Simulation summary

| crystal | case | method | remark | result |
|---|---|---|---|---|
| a Si vacancy near the interface of nitrided SiO2 on the polar faces of 4H-SiC | 3.8 Å into the 4H-SiC from interface 2, the C face, (000-1), of 4H-SiC against nitrided SiO2, at a site bonded to 4 C | r²SCAN | one site in one model; the same calculation in HSE06 missed its lab check | effective correlation energy U_eff at charge state -2 0.42 eV; effective correlation energy U_eff at charge state -3 0.57 eV |
| near-interface V_O in a ZrO2/SiO2/Si(001) heterostructure | 4.7 Å deep in a-ZrO2, measured from interface 3, the 2nd SiO2/ZrO2 interface, 3-fold Zr-coordinated site | HSE06 | one site in one model; not converged with the cell's size; this method missed its lab check | effective correlation energy U_eff at charge state 0 0.77 eV |
| N-vacancy defect near the interface between Al2SiO5 and GaN(0001) | 1.5 Å into the GaN from interface 1 (Ga-face (0001) GaN against Al2SiO5), site bonded to 4 Ga | TASK | one site in one model; the defect moves or rebonds away from this site; includes a wider rearrangement of the stack; not converged with the cell's size; the same calculation in HSE06 missed its lab check | effective correlation energy U_eff at charge state +2 -0.13 eV; effective correlation energy U_eff at charge state +1 0.82 eV |
| hydrogen interstitial near the heterointerface of an amorphous La2O3 film on amorphous HfO2 | z = 2.6 Å into a-HfO2 (z = 0 at interface 1), nearest bonded atoms 1 O at q = +1, 1 Hf and 2 La at q = -1 | r²SCAN | one site in one model; the H stays a proton, with its electrons on the stack's own atoms; not converged with the cell's size; a charge may be bound only by the small cell; its depth differs with its charge; the same calculation in HSE06 missed its lab check | effective correlation energy U_eff at charge state 0 -2.77 eV |
| interstitial C near the interface of Al2O3 on 4H-SiC(0001) | 1.7 Å into the 4H-SiC from interface 2, the C face, (000-1), of 4H-SiC against Al2O3, bonded to 2 C at charge +2, bonded to 2 C + 1 Si at charge -2 | HISS | one site in one model; includes a wider rearrangement of the stack; the defect moves or rebonds away from this site; not converged with the cell's size; the same calculation in HSE06 missed its lab check | effective correlation energy U_eff at charge state +1 -0.54 eV; effective correlation energy U_eff at charge state 0 0.82 eV; effective correlation energy U_eff at charge state -1 1.28 eV |
| missing nitrogen atom near the interface of Al0.5Ga0.5N coherently grown on GaN(0001) | 4.2 Å into the GaN from interface 1 (Ga-face (0001) GaN against Al0.5Ga0.5N), site bonded to 4 Ga | TASK | one site in one model; the same calculation in HSE06 missed its lab check | effective correlation energy U_eff at charge state +2 -0.17 eV; effective correlation energy U_eff at charge state +1 2.81 eV; effective correlation energy U_eff at charge state 0 0.04 eV |
| interstitial H near the Si(001)/HfO2 interface | 0.5 Å into the Si from interface 2, the lower (001) face of Si against HfO2, bonded to 1 O at charge +1, bonded to 2 Hf at charge -1 | HSE06 | one site in one model; its depth differs with its charge; this method missed its lab check | effective correlation energy U_eff at charge state 0 -2.85 eV |
| near-interface H_i at the InP(001)/pseudomorphic In0.5Ga0.5As interface | 3.1 Å into In0.5Ga0.5As from interface 1, bonded to 1 As in charge state +1 and to 1 Ga in charge state -1 | HISS | one site in one model; its depth differs with its charge; the same calculation in HSE06 missed its lab check | effective correlation energy U_eff at charge state 0 -0.62 eV |
| interstitial oxygen in amorphous indium gallium zinc oxide (In:Ga:Zn = 3:1:1) | site hosting a peroxo group at defect charge 0, one O having In neighbors at 2.23 and 2.26 Å, its partner In at 2.08 Å and Ga at 2.14 Å | DD-PBE0 | a learned potential made the glass; not checked against measurements, and a related check on crystals missed; a single hole may be bound too weakly; one site in one model; includes a lasting rearrangement of the glass | effective correlation energy U_eff -1.20 eV |
| Ge vacancy near the Al2O3/Ge(001) interface | 0.6 Å into the Ge from interface 1, the upper (001) face of Ge against Al2O3, at a site bonded to 2 Ge + 2 O | r²SCAN | one site in one model; the defect moves or rebonds away from this site; includes a wider rearrangement of the stack; its rebonding leaves an atom further out short of a bond; not converged with the cell's size; the same calculation in HSE06 missed its lab check | effective correlation energy U_eff at charge state -3 -0.45 eV |
| oxygen interstitial defect in a-Ga-Zn-O, Ga/Zn = 5/1 | site hosting a peroxide (O₂²⁻) unit at defect charge 0, one O lying 1.92 and 2.02 Å from two Ga atoms, the other 1.99 Å from Zn and 2.05 Å from Ga | HISS | a learned potential made the glass; not checked against measurements, and a related check on crystals missed; a single hole may be bound too weakly; one site in one model | effective correlation energy U_eff -0.09 eV |
| Ge_i near the HfO2/SiO2/Si0.75Ge0.25(001) interface (Si0.75Ge0.25 strained to Si) | 1.4 Å into the amorphous SiO2 from interface 4, the lower (001) face of Si0.75Ge0.25 against SiO2, bonded to 3 O at charge +2, bonded to 1 H + 1 O + 2 Si at charge 0 | HISS | one site in one model; the defect moves or rebonds away from this site; not converged with the cell's size; its depth differs with its charge; the same calculation in HSE06 missed its lab check | effective correlation energy U_eff at charge state +1 -2.46 eV |